First-principles data

According to DFT (r2SCAN), AcO₆OsSr (space group P3̄1c, #163) has a spin-wave stiffness coefficient of 731 meV Å² and an exchange stiffness constant of 2.1 pJ/m.

At the DFT (r2SCAN) level, Cr₂MnV₃ (space group P4/mmm, #123) shows a spin-wave stiffness coefficient of 3760 meV Å² and an exchange stiffness constant of 27 pJ/m.

According to DFT (r2SCAN), Ca₆InO₈ (space group Fm3̄m, #225) has a spin-wave stiffness coefficient of 615 meV Å² and an exchange stiffness constant of 1.1 pJ/m.

According to DFT (r2SCAN), Ga₂Sc₅Te (space group I4/mcm, #140) has a spin-wave stiffness coefficient of 984 meV Å² and an exchange stiffness constant of 7.0 pJ/m.

At the DFT (r2SCAN) level, Sc2Co3Si (space group R-3m) shows a spin-wave stiffness coefficient of 893 meV Å² and an exchange stiffness constant of 12 pJ/m.

At the DFT (r2SCAN) level, Br₆CuIrNa (space group P3̄1c, #163) shows a spin-wave stiffness coefficient of 295 meV Å² and an exchange stiffness constant of 0.51 pJ/m.

According to DFT (r2SCAN), O₈RbRu₂ (space group R3̄m, #166) has a spin-wave stiffness coefficient of 407 meV Å² and an exchange stiffness constant of 0.85 pJ/m.

At the DFT (r2SCAN) level, AuPd₃ (space group I4/mmm, #139) shows a spin-wave stiffness coefficient of 471 meV Å² and an exchange stiffness constant of 2.4 pJ/m.

According to DFT (r2SCAN), FeMn₃V₄ (space group Pmmm, #47) (remark: may be wrong, to judge by measurements) has a spin-wave stiffness coefficient of 12700 meV Å² and an exchange stiffness constant of 69 pJ/m.

At the DFT (r2SCAN) level, Rb2GaTe3O12 (space group R-3m) shows a spin-wave stiffness coefficient of 634 meV Å² and an exchange stiffness constant of 0.98 pJ/m.

At the DFT (r2SCAN) level, KLi₆O₆Rh (space group R3̄m, #166) shows a spin-wave stiffness coefficient of 224 meV Å² and an exchange stiffness constant of 1.3 pJ/m.

At the DFT (r2SCAN) level, AsO₆PtRa (space group P312, #149) shows a spin-wave stiffness coefficient of 84 meV Å² and an exchange stiffness constant of 0.25 pJ/m.

At the DFT (r2SCAN) level, NiSe₄ (space group P2₁/c, #14) shows a spin-wave stiffness coefficient of 668 meV Å² and an exchange stiffness constant of 1.2 pJ/m.

According to DFT (r2SCAN), MnO₈Tc₂Tl (space group C2/m, #12) has a spin-wave stiffness coefficient of 70 meV Å² and an exchange stiffness constant of 0.55 pJ/m.

At the DFT (r2SCAN) level, O₅PaTc (space group C2/c, #15) shows a spin-wave stiffness coefficient of 173 meV Å² and an exchange stiffness constant of 1.4 pJ/m.

At the DFT (r2SCAN) level, Ba₄Ir₂O₉ (space group P3̄m1, #164) shows a spin-wave stiffness coefficient of 170 meV Å² and an exchange stiffness constant of 1.1 pJ/m.